Calculated properties

low-density a-InGaZnO4 model with ρ = 5.24 g·cm⁻³, O atom (bonded to 2 In and 1 Zn; 3.64 Å from the defect) at an O vacancy (charge 0; the missing O was bonded to 1 In and 2 Zn; nearest metals Zn at 1.6 Å, In at 1.8 Å, Zn at 2.1 Å, Zn at 3.8 Å and In at 4.0 Å)
functional: LAK on r²SCAN geometries
remark: such values missed their lab check; a learned potential made the glass
¹⁷O NMR quadrupolar coupling parameter C_Q: 2.07 MHz

amorphous In-Ga-Zn oxide (In:Ga:Zn = 2:1:1), O atom (bonded to 2 In and 2 Zn at 1.98 to 2.23 Å), defect-free, quenched sample 2
functional: HSE06 on r²SCAN geometries
remark: such values missed their lab check; a learned potential made the glass
¹⁷O NMR quadrupolar coupling parameter C_Q: -1.99 MHz

amorphous phase of In-Ga-Zn-O with 5:1:3 cation stoichiometry, O atom (bonded to 2 In and 1 Zn at 1.90 to 2.14 Å), quenched sample no. 4, free of defects
functional: HSE06 on r²SCAN geometries
remark: such values missed their lab check; a learned potential made the glass
¹⁷O NMR quadrupolar coupling parameter C_Q: 4.74 MHz

a-GaZnO (Ga:Zn = 1:2), O atom (bonded to 1 Ga and 3 Zn; 3.24 Å from the defect) at an O vacancy holding one H (charge -1; as H on metal; the missing O was bonded to 2 Ga and 2 Zn; nearest metals Ga at 1.8 Å, Zn at 2.6 Å, Zn at 2.8 Å, Zn at 3.3 Å and Zn at 3.4 Å)
functional: HSE06 on r²SCAN geometries
remark: such values missed their lab check; a learned potential made the glass; metals trap two of the electrons, and in HSE06 such forms are almost never as stable as charge +1; includes a lasting rearrangement of the glass; the sign means little, as η is near 1
¹⁷O NMR quadrupolar coupling parameter C_Q: 2.58 MHz

a-InZnO (In:Zn = 1:2), O atom (bonded to 1 In and 3 Zn; 3.58 Å from the defect) at an O vacancy holding one H (charge +1; as H on metal; the missing O was bonded to 2 In and 2 Zn; nearest metals Zn at 2.0 Å, Zn at 2.1 Å, In at 2.1 Å, In at 2.4 Å and Zn at 3.4 Å)
functional: DFT-r2SCAN
remark: such values missed their lab check; a learned potential made the glass
¹⁷O NMR quadrupolar coupling parameter C_Q: 2.62 MHz
ηQ: 0.12

amorphous phase of In-Ga-Zn-O with 1:1:4 cation stoichiometry, O atom (bonded to 2 In and 2 Zn at 1.96 to 2.13 Å), quenched sample no. 1, free of defects
functional: HSE06 on r²SCAN geometries
remark: such values missed their lab check; a learned potential made the glass; the sign means little, as η is near 1
¹⁷O NMR quadrupolar coupling parameter C_Q: 3.09 MHz

amorphous phase of In-Ga-Zn-O with 3:1:1 cation stoichiometry, O atom (bonded to 1 In, 1 Ga and 1 Zn; 3.21 Å from the defect) at an O vacancy holding one H (charge -1; as H on metal; the missing O was bonded to 2 In and 2 Zn; nearest metals Zn at 2.0 Å, In at 2.3 Å, In at 2.4 Å, Ga at 2.5 Å and Zn at 2.6 Å)
functional: DFT-r2SCAN
remark: such values missed their lab check; a learned potential made the glass; it may ionize in a larger cell; metals trap two of the electrons, and in HSE06 such forms are almost never as stable as charge +1
¹⁷O NMR quadrupolar coupling parameter C_Q: 4.64 MHz
ηQ: 0.67

amorphous phase of In-Ga-Zn-O with 4:2:3 cation stoichiometry, O atom (bonded to 2 Ga and 1 Zn; to 1 In, 2 Ga and 1 Zn without the defect; 3.84 Å from the defect) at an O vacancy (charge +2; the missing O was bonded to 2 In, 1 Ga and 1 Zn; nearest metals Zn at 2.0 Å, In at 2.3 Å, In at 2.4 Å, Ga at 2.5 Å and Ga at 2.7 Å)
functional: LAK on r²SCAN geometries
remark: such values missed their lab check; a learned potential made the glass; the sign means little, as η is near 1
¹⁷O NMR quadrupolar coupling parameter C_Q: -3.26 MHz

amorphous In-Ga-Zn oxide (In:Ga:Zn = 1:4:1), O atom (bonded to 1 In and 2 Ga; 2.69 Å from the defect) at an O vacancy holding one H (charge -1; as H on metal; the missing O was bonded to 1 In and 2 Ga; nearest metals Ga at 1.5 Å, In at 1.6 Å, Ga at 2.3 Å, Ga at 3.3 Å and Zn at 3.6 Å)
functional: HSE06 on r²SCAN geometries
remark: such values missed their lab check; a learned potential made the glass; metals trap two of the electrons, and in HSE06 such forms are almost never as stable as charge +1
¹⁷O NMR quadrupolar coupling parameter C_Q: 4.65 MHz

amorphous phase of In-Ga-Zn-O with 1:2:1 cation stoichiometry, O atom (bonded to 2 In and 1 Ga; 2.53 Å from the defect) at interstitial H (charge -1; as a hydroxyl; nearest metals In at 2.6 Å, Ga at 2.6 Å, In at 2.6 Å, Ga at 2.9 Å and Ga at 3.3 Å)
functional: DFT-r2SCAN
remark: such values missed their lab check; a learned potential made the glass; metals trap two of the electrons, and in HSE06 such forms are almost never as stable as charge +1; includes a lasting rearrangement of the glass
¹⁷O NMR quadrupolar coupling parameter C_Q: 4.76 MHz
ηQ: 0.71

amorphous phase of In-Ga-Zn-O with 3:1:2 cation stoichiometry, O atom (bonded to 2 In and 1 Ga; 3.16 Å from the defect) at an O vacancy (charge 0; the missing O was bonded to 3 In and 1 Zn; nearest metals Zn at 1.6 Å, In at 1.9 Å, In at 2.5 Å, In at 2.9 Å and In at 3.1 Å)
functional: DFT-r2SCAN
remark: such values missed their lab check; a learned potential made the glass; it may ionize in a larger cell
¹⁷O NMR quadrupolar coupling parameter C_Q: 4.20 MHz
ηQ: 0.04

amorphous phase of In-Ga-Zn-O with 1:3:2 cation stoichiometry, O atom (bonded to 1 In, 1 Ga and 1 Zn; to 1 Ga and 2 Zn without the defect; 2.87 Å from the defect) at an O vacancy (charge +2; the missing O was bonded to 2 In and 2 Zn; nearest metals In at 2.0 Å, In at 2.2 Å, Zn at 2.7 Å, Zn at 3.2 Å and Zn at 3.7 Å)
functional: HSE06 on r²SCAN geometries
remark: such values missed their lab check; a learned potential made the glass
¹⁷O NMR quadrupolar coupling parameter C_Q: 5.22 MHz